bare Cu(111) surface, reaction [C11H19O2]* + Hf(NMe2)4 → NMe2* + [C11H19O2]Hf(NMe2)3* (Hf(NMe2)4 = tetrakis(dimethylamido)hafnium) at a full inhibitor layer of 2,2,6,6-tetramethyl-3,5-heptanedione (enol) (bound by Hthd → C11H19O2* + ½ H2; 1.3 per nm²), lateral cell area 1.48 nm², under 10 Pa of gas / transition-state theory on rev-vdW-DF2//r2SCAN+rVV10 (remark: not checked against measurements; a product has no bond to the surface, and might desorb; an unconfirmed saddle; the product can fall back, so it assumes a further step that takes 1 s; with estimated vibrations) / log10(r_net / s⁻¹) per site at 150 °C, competing reactions neglected 3.3 / log10(r_net / s⁻¹) per site at 250 °C, competing reactions neglected -0.8 / log10(r_net / s⁻¹) per site at 350 °C, competing reactions neglected -3.6
hydroxylated monoclinic ZrO2(-111), with 4.5 bridging OH per nm², reaction O-H* + Mo(NtBu)2(NMe2)2 → O-Mo(NtBu)2(NMe2)* + HNMe2 (Mo(NtBu)2(NMe2)2 = bis(tert-butylimido)bis(dimethylamido)molybdenum), 1.33 nm² cell, gas at 10 Pa / transition-state theory on rev-vdW-DF2//r2SCAN+rVV10 (remark: this method missed its lab check on sticking probabilities; a lower path may exist; includes a rearrangement of the surface) / log10(r_net / s⁻¹) per site at 150 °C, competing reactions neglected 4.0 / log10(r_net / s⁻¹) per site at 250 °C, competing reactions neglected 2.3 / log10(r_net / s⁻¹) per site at 350 °C, competing reactions neglected 0.8 / log10(r_net / s⁻¹) per site at 450 °C, competing reactions neglected -0.3
amorphous MoO3 with 4.1 OH per nm² (a model of molybdenum's native oxide), reaction MoOCl4 → MoOCl3* + Cl*, 1.46 nm² cell, gas at 10 Pa / transition-state theory on r2SCAN+rVV10 (remark: this method missed its lab check on sticking probabilities; from a constrained structure, not a true saddle; one patch of a glass that a learned potential made; the product can fall back, so it assumes a further step that takes 1 s; with estimated vibrations) / log10(r_net / s⁻¹) per site at 150 °C, competing reactions neglected -2.7 / log10(r_net / s⁻¹) per site at 250 °C, competing reactions neglected -4.8 / log10(r_net / s⁻¹) per site at 350 °C, competing reactions neglected -6.3 / log10(r_net / s⁻¹) per site at 450 °C, competing reactions neglected -7.3
bare Co(0001), reaction CoCp2 → Co(C5H5)* + C5H5* (CoCp2 = bis(cyclopentadienyl)cobalt) at a full inhibitor layer of bis(dimethylamino)dimethylsilane (bound by SiMe2(NMe2)2 → SiC6H17N2* + ½ H2; 0.7 per nm²), 1.47 nm² cell, gas at 10 Pa / transition-state theory on rev-vdW-DF2//r2SCAN+rVV10 (remark: not checked against measurements; from a constrained structure, not a true saddle; the inhibitors move aside, over an unknown barrier; with estimated vibrations) / log10(r_net / s⁻¹) per site at 150 °C, competing reactions neglected -3.5 / log10(r_net / s⁻¹) per site at 250 °C, competing reactions neglected -3.0 / log10(r_net / s⁻¹) per site at 350 °C, competing reactions neglected -2.7
bare Mo(110) surface, reaction Mo(PhEt)2 → Mo(PhEt)* + PhEt* (Mo(PhEt)2 = bis(ethylbenzene)molybdenum) at a full inhibitor layer of butylphosphonic acid (bound by BuPO3H2 → PC4H10O3* + ½ H2; 5.9 per nm²), less one molecule per cell,, lateral cell area 1.54 nm², under 10 Pa of gas / transition-state theory on optB88-vdW//r2SCAN+rVV10 (remark: not checked against measurements; a structure isn't fully relaxed; a surface atom is drawn up, over an unknown barrier; from a constrained structure, not a true saddle; its electronic state is in doubt; the final products' energy is unknown; the inhibitors move aside, over an unknown barrier; the reference layer relaxed to a lower form; with estimated vibrations) / log10(r_net / s⁻¹) per site at 150 °C, competing reactions neglected -93.9 / log10(r_net / s⁻¹) per site at 250 °C, competing reactions neglected -76.1 / log10(r_net / s⁻¹) per site at 350 °C, competing reactions neglected -64.0
methylated amorphous SiO2 (a model of SiOCH), with 2.8 Si-CH3 and 1.4 OH per nm², reaction Ru(dmbd)(CO)3 → Ru(dmbd)(CO)2* + CO (Ru(dmbd)(CO)3 = tricarbonyl(2,3-dimethylbutadiene)ruthenium) at a full inhibitor layer of (dimethylamino)trimethylsilane (bound by SiMe3(NMe2) + H* → SiC3H9* + C2H7N; 0.7 per nm²), 1.45 nm² cell, gas at 10 Pa / transition-state theory on r2SCAN+rVV10 (remark: not checked against measurements; a product has no bond to the surface, and might desorb; from a constrained structure, not a true saddle; one patch of a glass that a learned potential made; the slab may have a lower form; with estimated vibrations) / log10(r_net / s⁻¹) per site at 150 °C, competing reactions neglected -17.5 / log10(r_net / s⁻¹) per site at 250 °C, competing reactions neglected -14.5 / log10(r_net / s⁻¹) per site at 350 °C, competing reactions neglected -12.4
bare TiSi2(001) in the C54 phase, reaction Hf(OtBu)4 → C16H35HfO4* + H* (by C-H scission; Hf(OtBu)4 = tetrakis(tert-butoxo)hafnium), lateral cell area 1.57 nm², under 10 Pa of gas / transition-state theory on rev-vdW-DF2//r2SCAN+rVV10 (remark: this method missed its lab check on sticking probabilities; assumes that the H is carried off; the slab has a lower form; with estimated vibrations) / log10(r_net / s⁻¹) per site at 150 °C, competing reactions neglected 3.8 / log10(r_net / s⁻¹) per site at 250 °C, competing reactions neglected 4.0 / log10(r_net / s⁻¹) per site at 350 °C, competing reactions neglected 4.0 / log10(r_net / s⁻¹) per site at 450 °C, competing reactions neglected 4.0
bare Si0.5Ge0.5(100) in the p(2×2) buckled-dimer reconstruction, reaction SiH4 → SiH3* + H*, lateral cell area 1.22 nm², under 10 Pa of gas / transition-state theory on HSE06-D3(BJ)//r2SCAN+rVV10 (remark: r2SCAN+rVV10 missed its lab check on sticking probabilities; a lower path may exist; one random arrangement of the alloy) / log10(r_net / s⁻¹) per site at 150 °C, competing reactions neglected 2.1 / log10(r_net / s⁻¹) per site at 250 °C, competing reactions neglected 2.0 / log10(r_net / s⁻¹) per site at 350 °C, competing reactions neglected 2.0 / log10(r_net / s⁻¹) per site at 450 °C, competing reactions neglected 1.9
bare Ru(0001) surface, reaction MoO2Cl2 → MoO2Cl* + Cl* at a full inhibitor layer of acetic acid (bound by AcOH → C2H3O2* + ½ H2; 7.6 per nm²), lateral cell area 1.57 nm², under 10 Pa of gas / transition-state theory on optB88-vdW//r2SCAN+rVV10 (remark: not checked against measurements; the adsorbed precursor is ionized, so this holds only at about one per cell; the inhibitors move aside, over an unknown barrier; the product can fall back, so it assumes a further step that takes 1 s; with estimated vibrations) / log10(r_net / s⁻¹) per site at 250 °C, competing reactions neglected -16.2 / log10(r_net / s⁻¹) per site at 400 °C, competing reactions neglected -15.6 / log10(r_net / s⁻¹) per site at 550 °C, competing reactions neglected -15.2
AlN(0001) with three NH2 and one NH3 per four surface Al atoms, reaction N-H* + butanal → N-(butanal·H)*, lateral cell area 1.00 nm², under 10 Pa of gas / transition-state theory on HSE06-D3(BJ)//r2SCAN+rVV10 (remark: r2SCAN+rVV10 missed its lab check on sticking probabilities; a lower, reacted state exists; the polar slab has an unscreened field; the product can fall back, so it assumes a further step that takes 1 s) / log10(r_net / s⁻¹) per site at 150 °C, competing reactions neglected -15.8 / log10(r_net / s⁻¹) per site at 250 °C, competing reactions neglected -15.7 / log10(r_net / s⁻¹) per site at 350 °C, competing reactions neglected -15.6 / log10(r_net / s⁻¹) per site at 450 °C, competing reactions neglected -15.5
pristine TiN(100), reaction [C4H9S]* + Ru(chd)(CO)3 → [C4H9S]Ru(chd)(CO)2* + CO (Ru(chd)(CO)3 = tricarbonyl(1,3-cyclohexadiene)ruthenium) at a full inhibitor layer of butanethiol (bound by BuSH → C4H9S* + ½ H2; 5.6 per nm²), lateral cell area 1.78 nm², under 10 Pa of gas / transition-state theory on rev-vdW-DF2//r2SCAN+rVV10 (remark: not checked against measurements; from a constrained structure, not a true saddle; its electronic state is in doubt; the final products' energy is unknown; the reference layer relaxed to a lower form; with estimated vibrations) / log10(r_net / s⁻¹) per site at 150 °C, competing reactions neglected -69.7 / log10(r_net / s⁻¹) per site at 250 °C, competing reactions neglected -56.9 / log10(r_net / s⁻¹) per site at 350 °C, competing reactions neglected -48.2
a-Si3N4 with 4.3 NH2/nm² and 4.3 NH/nm², reaction [C2F3O2]* + Ru(EtCp)2 → EtCp* + [C2F3O2]Ru(EtCp) (Ru(EtCp)2 = bis(ethylcyclopentadienyl)ruthenium) at a full inhibitor layer of CF3COOH (bound by CF3COOH + NH2* → C2O2F3* + NH3; 3.4 per nm²), less one molecule per cell,, lateral cell area 1.16 nm², under 10 Pa of gas / transition-state theory on HSE06-D3(BJ)//r2SCAN+rVV10 (remark: not checked against measurements; from a constrained structure, not a true saddle; its edge-sharing tetrahedra may be unusually reactive; one patch of a glass that a learned potential made; the final products' energy is unknown; the slab has a lower form; with estimated vibrations) / log10(r_net / s⁻¹) per site at 150 °C, competing reactions neglected -55.5 / log10(r_net / s⁻¹) per site at 250 °C, competing reactions neglected -45.2 / log10(r_net / s⁻¹) per site at 350 °C, competing reactions neglected -38.1
amorphous TiO2 surface with an OH density of 4.1 nm⁻², reaction HfCp2Cl2 → Hf(C5H5)2Cl* + Cl* (HfCp2Cl2 = dichlorobis(cyclopentadienyl)hafnium), lateral cell area 1.46 nm², under 10 Pa of gas / transition-state theory on r2SCAN+rVV10 (remark: this method missed its lab check on sticking probabilities; one patch of a glass that a learned potential made; the product can fall back, so it assumes a further step that takes 1 s) / log10(r_net / s⁻¹) per site at 150 °C, competing reactions neglected 0.6 / log10(r_net / s⁻¹) per site at 250 °C, competing reactions neglected -1.8 / log10(r_net / s⁻¹) per site at 350 °C, competing reactions neglected -3.9 / log10(r_net / s⁻¹) per site at 450 °C, competing reactions neglected -5.4
amorphous Ta2O5 surface with an OH density of 4.7 nm⁻², reaction O-H* + SiMe2(NMe2)2 → O-SiMe2(NMe2)* + HNMe2 (SiMe2(NMe2)2 = bis(dimethylamino)dimethylsilane), lateral cell area 1.27 nm², under 10 Pa of gas / transition-state theory on ωB97M-V//r2SCAN+rVV10 (remark: r2SCAN+rVV10 missed its lab check on sticking probabilities; a lower path may exist; one patch of a glass that a learned potential made; the saddle may be that of another motion; the slab has a lower form; with estimated vibrations) / log10(r_net / s⁻¹) per site at 150 °C, competing reactions neglected 4.3 / log10(r_net / s⁻¹) per site at 250 °C, competing reactions neglected 4.3 / log10(r_net / s⁻¹) per site at 350 °C, competing reactions neglected 4.0 / log10(r_net / s⁻¹) per site at 450 °C, competing reactions neglected 3.5
amorphous Al2O3 with 7.2 OH per nm², reaction O-H* + SiMe2(nOct)(NMe2) → O-SiMe2(nOct)* + HNMe2 (SiMe2(nOct)(NMe2) = (dimethylamino)dimethyl(octyl)silane), 2.22 nm² cell, gas at 10 Pa / transition-state theory on ωB97M-V//r2SCAN+rVV10 (remark: r2SCAN+rVV10 missed its lab check on sticking probabilities; a lower path may exist; crowded by its periodic images; one patch of a glass that a learned potential made; the slab has a lower form) / log10(r_net / s⁻¹) per site at 150 °C, competing reactions neglected -2.9 / log10(r_net / s⁻¹) per site at 250 °C, competing reactions neglected -1.0 / log10(r_net / s⁻¹) per site at 350 °C, competing reactions neglected -1.7 / log10(r_net / s⁻¹) per site at 450 °C, competing reactions neglected -2.2
amorphous HfO2 surface with an OH density of 6.7 nm⁻², reaction O-H* + Hf(NMe2)4 → O-Hf(NMe2)3* + HNMe2 (Hf(NMe2)4 = tetrakis(dimethylamido)hafnium) at a full inhibitor layer of ethanol (bound by EtOH + OH* → C2H5O* + H2O; 5.9 per nm²), less one molecule per cell,, lateral cell area 1.19 nm², under 10 Pa of gas / transition-state theory on HSE06-D3(BJ)//r2SCAN+rVV10 (remark: not checked against measurements; an unconfirmed saddle; one patch of a glass that a learned potential made; the separated products may be too high; with estimated vibrations) / log10(r_net / s⁻¹) per site at 150 °C, competing reactions neglected -7.9 / log10(r_net / s⁻¹) per site at 250 °C, competing reactions neglected -7.4 / log10(r_net / s⁻¹) per site at 350 °C, competing reactions neglected -7.1
bare W(110) surface, reaction Mo(cht)(CO)3 → C10H7MoO3* + H* (by C-H scission; Mo(cht)(CO)3 = tricarbonyl(cycloheptatriene)molybdenum) at a full inhibitor layer of acetylacetone (enol) (bound by Hacac → C5H7O2* + ½ H2; 2.7 per nm²), lateral cell area 1.48 nm², under 10 Pa of gas / transition-state theory on rev-vdW-DF2//r2SCAN+rVV10 (remark: not checked against measurements; a product has no bond to the surface, and might desorb; with estimated vibrations) / log10(r_net / s⁻¹) per site at 150 °C, competing reactions neglected -30.9 / log10(r_net / s⁻¹) per site at 250 °C, competing reactions neglected -25.9 / log10(r_net / s⁻¹) per site at 350 °C, competing reactions neglected -22.5
Si(100)-(2×1), with one H on each dimer atom, reaction BuPO3H2 → O2P(OH)Bu* + H* (by O-H scission, opening one of the surface's Si-Si bonds; BuPO3H2 = butylphosphonic acid), 1.18 nm² cell, gas at 10 Pa / transition-state theory on rev-vdW-DF2//r2SCAN+rVV10 (remark: this method missed its lab check on sticking probabilities; a lower path may exist; the product can fall back, so it assumes a further step that takes 1 s; with estimated vibrations) / log10(r_net / s⁻¹) per site at 150 °C, competing reactions neglected -7.9 / log10(r_net / s⁻¹) per site at 250 °C, competing reactions neglected -7.0 / log10(r_net / s⁻¹) per site at 350 °C, competing reactions neglected -7.2 / log10(r_net / s⁻¹) per site at 450 °C, competing reactions neglected -8.3
wurtzite CoO(0001) with 5.7 bridging OH per nm² (a model of native cobalt oxide), reaction [C6H5N]H* + Ru(EtCp)2 → [C6H5N]Ru(EtCp)* + EtCpH (Ru(EtCp)2 = bis(ethylcyclopentadienyl)ruthenium) at a full inhibitor layer of aniline (bound by aniline + OH* → C6H6N* + H2O; 3.6 per nm²), lateral cell area 1.40 nm², under 10 Pa of gas / transition-state theory on HSE06-D3(BJ)//r2SCAN+rVV10 (remark: not checked against measurements; from a constrained structure, not a true saddle; the final products' energy is unknown; with estimated vibrations) / log10(r_net / s⁻¹) per site at 150 °C, competing reactions neglected -63.8 / log10(r_net / s⁻¹) per site at 250 °C, competing reactions neglected -51.8 / log10(r_net / s⁻¹) per site at 350 °C, competing reactions neglected -43.6